Calculated properties

Compound; Space group; Case; Theory; Result
As6Fe12Na; P-31m; double counting: fixed, kelvin: 600; r2SCAN+DMFT at 600 K with a fixed double counting, paramagnetic; Eg (DMFT, paramagnetic) 0.0 eV
NiPd5; P4/mmm; double counting: fixed, kelvin: 600; r2SCAN+DMFT at 600 K with a fixed double counting, paramagnetic; "Eg (DMFT, paramagnetic) 0.0 eV; max. long-lived local moment mz (DMFT, PM phase) 0.59 μ_B; largest DMFT instantaneous on-site magnetic moment (z component) 1.07 μ_B"
Co3S5Se; P2_1; double counting: fixed, kelvin: 600; r2SCAN+DMFT at 600 K with a fixed double counting, paramagnetic; Eg (DMFT, paramagnetic) 0.0 eV
Cr2GeO6; P4_2/mnm; u: 8.0, double counting: following, kelvin: 600; r2SCAN+DMFT at 600 K with U = 8 eV, paramagnetic; "Eg (DMFT, paramagnetic) 0.0 eV; max. long-lived local moment mz (DMFT, PM phase) 1.97 μ_B; largest DMFT instantaneous on-site magnetic moment (z component) 2.32 μ_B"
Mn4Sc3HfTi8O24; R3; double counting: fixed, kelvin: 600; PBEsol+DMFT at 600 K with a fixed double counting, paramagnetic; "Eg (DMFT, paramagnetic) 0.0 eV; max. long-lived local moment mz (DMFT, PM phase) 4.76 μ_B; largest DMFT instantaneous on-site magnetic moment (z component) 4.79 μ_B"
Gd2O2Se2V; R-3m; double counting: following, kelvin: 600; r2SCAN+DMFT at 600 K, paramagnetic; "Eg (DMFT, paramagnetic) 2.4 eV; max. long-lived local moment mz (DMFT, PM phase) 3.00 μ_B; largest DMFT instantaneous on-site magnetic moment (z component) 3.08 μ_B"
L10 NiPd; -; double counting: fixed, kelvin: 600; r2SCAN+DMFT at 600 K with a fixed double counting, paramagnetic; "Eg (DMFT, paramagnetic) 0.0 eV; max. long-lived local moment mz (DMFT, PM phase) 0.52 μ_B"
Co4SnZr; F-43m; double counting: fixed, kelvin: 600; r2SCAN+DMFT at 600 K with a fixed double counting, paramagnetic; "Eg (DMFT, paramagnetic) 0.0 eV; m*/m_DFT from DMFT 1.50; γ_DMFT per f.u. 20.0 mJ/(mol K²); max. long-lived local moment mz (DMFT, PM phase) 0.30 μ_B; largest DMFT instantaneous on-site magnetic moment (z component) 1.45 μ_B"